| formula | symmetry | functional | net magnetic moment [μB per atom] |
|---|---|---|---|
| BiO₄Pt | R3̄m | r2SCAN+rVV10 | 0.00 |